Compound  Case  Functional  Remark  NQCC C_Q for ¹⁷O [MHz]
amorphous form of InGaZnO$_4$  O atom (bonded to 1 In, 1 Ga and 2 Zn; 2.34 Å from the defect) at an O vacancy (charge +2; the missing O was bonded to 3 In and 1 Ga; nearest metals Ga at 2.2 Å, In at 2.2 Å, In at 2.3 Å, In at 2.6 Å and Ga at 3.4 Å)  HSE06 on r²SCAN geometries  such values missed their lab check; a learned potential made the glass  3.52